Computed values

| Crystal | Space group | Method | Result | experiment |
|---|---|---|---|---|
| rhombohedral Ba4GaSb3O12 | R-3m | r2SCAN+rVV10 | mass per unit volume 6.95 g/cm^3; decomposition energy (negative if stable) 21 meV/atom; atomization energy per atom 5.09 eV atom⁻¹; total DOS at the Fermi energy 0.02 per eV per atom | - |
| orthorhombic MgNb2O4 (magnesium niobium oxide) | Pnnm | r²SCAN | mass per unit volume 5.83 g/cm^3; decomposition energy (negative if stable) -10 meV/atom; atomization energy per atom 6.46 eV atom⁻¹ | - |
| rhombohedral Zn-Al compound Zn3Al | R-3m | r²SCAN | mass per unit volume 6.26 g/cm^3; decomposition energy (negative if stable) 27 meV/atom; atomization energy per atom 1.98 eV atom⁻¹; total DOS at the Fermi energy 0.26 per eV per atom | - |
| trigonal BiAlTeO6 | P312 | r²SCAN | mass per unit volume 6.81 g/cm^3; atomization energy per atom 4.63 eV atom⁻¹ | - |
| tetragonal LaTh4GaAs4 (lanthanum thorium gallium arsenide) | I4/m | r2SCAN+rVV10 | mass per unit volume 8.62 g/cm^3; decomposition energy (negative if stable) 47 meV/atom; atomization energy per atom 5.88 eV atom⁻¹; total DOS at the Fermi energy 0.44 per eV per atom | - |
| monoclinic Zn2HfTiN4 (zinc hafnium titanium nitride) | Pc | r²SCAN | mass per unit volume 7.54 g/cm^3; atomization energy per atom 5.23 eV atom⁻¹ | - |
| trigonal La-Dy-Zn-Ga compound LaDyZn2Ga2 | P3m1 | GGA-PBEsol | mass per unit volume 7.62 g/cm^3; total DOS at the Fermi energy 0.18 per eV per atom | - |
| orthorhombic LaPtTe (lanthanum platinum telluride) | Pnma | r²SCAN | mass per unit volume 9.61 g/cm^3; decomposition energy (negative if stable) 201 meV/atom; atomization energy per atom 5.26 eV atom⁻¹; total DOS at the Fermi energy 0.60 per eV per atom | - |
| cubic Sc3O4 (scandium oxide) | Fd-3m | r²SCAN | mass per unit volume 3.81 g/cm^3; decomposition energy (negative if stable) 107 meV/atom; atomization energy per atom 6.92 eV atom⁻¹; total DOS at the Fermi energy 0.48 per eV per atom | - |
| rhombohedral Cs6Rb2AuTl6In5 | R-3c | r2SCAN+rVV10 | mass per unit volume 5.88 g/cm^3; decomposition energy (negative if stable) 7 meV/atom; atomization energy per atom 2.14 eV atom⁻¹ | - |
| trigonal Sn2GeTe3 | P3_1 | r²SCAN | mass per unit volume 6.08 g/cm^3; decomposition energy (negative if stable) 21 meV/atom; atomization energy per atom 3.05 eV atom⁻¹ | - |
| TiTa2Nb3Sn2 | C2 | r²SCAN | mass per unit volume 10.39 g/cm^3; decomposition energy (negative if stable) 38 meV/atom; atomization energy per atom 5.99 eV atom⁻¹; total DOS at the Fermi energy 1.28 per eV per atom | - |
| KNaMo2O4 | R-3m | r2SCAN+U | mass per unit volume 5.18 g/cm^3; decomposition energy (negative if stable) 6 meV/atom | - |
| CaTb3Sc4Te8 | R-3m | r²SCAN | mass per unit volume 6.45 g/cm^3; decomposition energy (negative if stable) 65 meV/atom; total DOS at the Fermi energy 0.67 per eV per atom | - |
| orthorhombic AlSbTeS2 | Cmc2_1 | optB88-vdW | mass per unit volume 4.19 g/cm^3; decomposition energy (negative if stable) 144 meV/atom | - |
| hexagonal V2BS | P6_3/mmc | GGA-PBEsol | mass per unit volume 5.36 g/cm^3; decomposition energy (negative if stable) 164 meV/atom; total DOS at the Fermi energy 0.49 per eV per atom | - |
| orthorhombic Cs-Bi compound CsBi | P2_12_12_1 | r2SCAN+rVV10 | mass per unit volume 5.76 g/cm^3; decomposition energy (negative if stable) -41 meV/atom; atomization energy per atom 2.20 eV atom⁻¹ | - |
| tetragonal Tc-Ni compound Tc3Ni | I4/mmm | r²SCAN | mass per unit volume 11.00 g/cm^3; decomposition energy (negative if stable) 138 meV/atom; atomization energy per atom 5.84 eV atom⁻¹; total DOS at the Fermi energy 0.84 per eV per atom | - |
| rhombohedral Sc7ZrO4 (scandium zirconium oxide) | R3m | r²SCAN | mass per unit volume 4.17 g/cm^3; atomization energy per atom 5.80 eV atom⁻¹; total DOS at the Fermi energy 0.346 per eV per atom | - |
| tetragonal GaHfNbO6 (gallium hafnium niobium oxide) | I-4 | r²SCAN | mass per unit volume 7.05 g/cm^3; decomposition energy (negative if stable) 53 meV/atom; atomization energy per atom 6.56 eV atom⁻¹ | - |
| monoclinic Mg2GaSbN4 | Pc | r²SCAN | mass per unit volume 4.77 g/cm^3; decomposition energy (negative if stable) -13 meV/atom; atomization energy per atom 4.07 eV atom⁻¹ | - |
| cubic Y3MgC (yttrium magnesium carbide) | Pm-3m | r²SCAN | mass per unit volume 4.05 g/cm^3; decomposition energy (negative if stable) -2 meV/atom; atomization energy per atom 4.64 eV atom⁻¹; total DOS at the Fermi energy 0.41 per eV per atom | - |
| SbPO4 | I41/amd | r²SCAN | mass per unit volume 4.79 g/cm^3; decomposition energy (negative if stable) 135 meV/atom; atomization energy per atom 4.77 eV atom⁻¹ | SbPO4 (P21/m): density = 4.45 g/cm³ (X-ray density) |
| Be2NiSiSe4 | I-4 | r²SCAN | mass per unit volume 4.77 g/cm^3; decomposition energy (negative if stable) 247 meV/atom; atomization energy per atom 3.84 eV atom⁻¹ | - |